Calculations on Ba2Br5 [Ibam] (-2.25% biaxial strain in the (001) plane) with DFT-r2SCAN yield a longest distance from Br to its first shell of neighbours of 3.849 Å and a strain normal to the (001) plane of 0.988 %.
Calculations on BrGaI2 [P-1] (P = 8 GPa) with HSE06+D3 yield a longest distance from Br to its first shell of neighbours of 2.280 Å and a change in volume of -34.87 %.
With DFT-r2SCAN, we obtain for RbK2NaBr4 (rubidium potassium sodium bromide) [P2/m] ((001)-plane biaxial strain: -1.5%) a longest distance from Br to its first shell of neighbours of 3.394 Å and a strain normal to the (001) plane of 1.533 %.
With r2SCAN+D3(BJ), we obtain for Br4I2NbO2Ta [Cm] (uniaxial [001] strain of +0.8%) a longest distance from Br to its first shell of neighbours of 2.445 Å and a mean transverse strain of -0.161 %.
Calculations on K2Tl3InBr6 (potassium thallium indium bromide) [C2] ((001)-plane biaxial strain: +0.5%) with DFT-r2SCAN yield a longest distance from Br to its first shell of neighbours of 3.379 Å and a strain normal to the (001) plane of -0.720 %.
Calculations on Br3Te [Cm] (P = 1.5 GPa) with HSE06+D3 yield a longest distance from Br to its first shell of neighbours of 2.831 Å and a change in volume of -13.41 %.
With DFT-HSE06, we obtain for KNa2TlBrCl3 [Pm] (-1.5% biaxial strain in the (001) plane) a longest distance from Br to its first shell of neighbours of 3.247 Å and a strain normal to the (001) plane of 1.306 %.